Simulation summary

thermal ALD of NbSi2 on Si-terminated NbSi2(10-12) from Nb(N(CH3)2)5, then SiH4, doses: 10 Pa for 2 s then 100 Pa for 10 s, with 5 s purges
functional: a mean-field microkinetic model on r2SCAN+rVV10//rev-vdW-DF2 (worse than guessing on published processes)
remark: this model missed its lab check; growth from the precursor alone may be false; the model has no sink for the precursor's carbon, so any that stays limits growth; saturation is unsure, as dense layers rebuild the surface; no growth of NbSi2, with solid SiC favoured; that may be false, as this functional puts deposition too far uphill
net Nb growth per cycle at 300 °C: 0.00 atoms/nm²
net Si growth per cycle at 300 °C: 0.00 atoms/nm²
net Nb growth per cycle at 400 °C: 0.055 atoms/nm²
net Si growth per cycle at 400 °C: 0.11 atoms/nm²